DFT results

r²SCAN gives interstitial-type O defect near the boundary of non-crystalline HfO2 on non-crystalline In3GaZn2O8 (2.8 Å deep in the a-HfO2 layer measured from interface 1, with bonds to 3 Hf and 1 O when charged +2, and to 3 Hf when charged -2) (remark: one site in one model; the glass itself may hold the carrier; includes a wider rearrangement of the stack; the defect moves or rebonds away from this site; the same calculation in HSE06 missed its lab check) a (0/-2) charge transition level above the a-In3GaZn2O8 VBM of 0.22 eV.
HISS gives V_O defect in the interface region of a-Al2O3 on a-In3GaZn2O8 (d = 2.8 Å from interface 2 into a-In3GaZn2O8, first shell 1 Ga / 1 In / 1 Zn) (remark: one site in one model; a metastable level in HSE06; the glass itself may hold the carrier; includes a wider rearrangement of the stack; not converged with the cell's size; the same calculation in HSE06 missed its lab check) a (+1/0) charge transition level above the a-In3GaZn2O8 VBM of 2.72 eV.